Simulation summary

TcGe (P213) by r²SCAN => mass per unit volume 9.76 g/cc, energy above the convex hull of competing phases 14 meV/atom, cohesive energy Ec 5.23 eV/atom, total density of states (TDOS) at EF 0.76 per eV per atom
MnNa2SbCl (P4/nmm) by r²SCAN+rVV10 => mass per unit volume 3.57 g/cc, energy above the convex hull of competing phases 39 meV/atom, cohesive energy Ec 3.08 eV/atom
GaNaTeS (Cc) by r²SCAN+rVV10 => mass per unit volume 3.98 g/cc, energy above the convex hull of competing phases 46 meV/atom, cohesive energy Ec 3.31 eV/atom
GaZn3Lu (I4mm) by r²SCAN => mass per unit volume 8.52 g/cc, energy above the convex hull of competing phases 27 meV/atom, cohesive energy Ec 2.69 eV/atom, total density of states (TDOS) at EF 0.31 per eV per atom
potassium rhodanide (Pm) by r²SCAN => mass per unit volume 1.79 g/cc, cohesive energy Ec 4.54 eV/atom [measured: KSCN (orthorhombic, Pbcm): density 1.886 g/cm³ (287 K)]
AlGaPt (F-43m) by r²SCAN => mass per unit volume 9.37 g/cc, energy above the convex hull of competing phases 7 meV/atom, cohesive energy Ec 4.84 eV/atom, total density of states (TDOS) at EF 0.36 per eV per atom
CeLi2Br4Cl2 (C2/m) by r²SCAN+rVV10 => mass per unit volume 3.69 g/cc, energy above the convex hull of competing phases 42 meV/atom, cohesive energy Ec 3.67 eV/atom
In2AgS3Br (Imm2) by r²SCAN => mass per unit volume 5.05 g/cc, energy above the convex hull of competing phases 0 meV/atom, cohesive energy Ec 3.26 eV/atom
BaCd2As2 (P-3m1) by r²SCAN => mass per unit volume 6.13 g/cc, energy above the convex hull of competing phases 13 meV/atom, cohesive energy Ec 2.78 eV/atom
Au4Mg2Ba (I4/mmm) by r²SCAN => mass per unit volume 10.69 g/cc, energy above the convex hull of competing phases 64 meV/atom, cohesive energy Ec 3.37 eV/atom, total density of states (TDOS) at EF 0.30 per eV per atom
AcKO2 (R-3m) by r²SCAN+rVV10 => mass per unit volume 6.24 g/cc, energy above the convex hull of competing phases -78 meV/atom, cohesive energy Ec 5.43 eV/atom
BiCdTbTe (P3m1) by r²SCAN => mass per unit volume 7.42 g/cc, energy above the convex hull of competing phases 69 meV/atom
Ni2HoBaO6 (P4/mmm) by r²SCAN => mass per unit volume 7.83 g/cc, energy above the convex hull of competing phases 170 meV/atom, total density of states (TDOS) at EF 0.15 per eV per atom
hexagonal ZIS (P3m1) by r²SCAN+rVV10 => mass per unit volume 4.42 g/cc, energy above the convex hull of competing phases 78 meV/atom, cohesive energy Ec 3.51 eV/atom [measured: ZnIn2S4 (layered hexagonal): density 4.38 g/cm³]
MoTaTe4 (Pm) by r²SCAN+rVV10 => mass per unit volume 8.34 g/cc, energy above the convex hull of competing phases 22 meV/atom, cohesive energy Ec 4.40 eV/atom, total density of states (TDOS) at EF 0.50 per eV per atom
Sn2Li7 (Cmmm) by r²SCAN => mass per unit volume 2.98 g/cc, energy above the convex hull of competing phases 2 meV/atom, cohesive energy Ec 2.36 eV/atom, total density of states (TDOS) at EF 0.14 per eV per atom [measured: density 2.99 g/cm³ (orthorhombic, directly measured density)]